Simulation summary

SeV (space group P63/mmc), (0001) biaxial strain, ε = +1% by PBEsol+DMFT (remark: not the ground state) => long-time d-shell moment in the paramagnet (maximum over sites) 2.952 Bohr magnetons, largest instantaneous d-electron local moment 3.099 Bohr magnetons
Ba3EuO10Ti4 (space group I4/mmm) by r2SCAN => net magnetic moment μ 0.4 μB per atom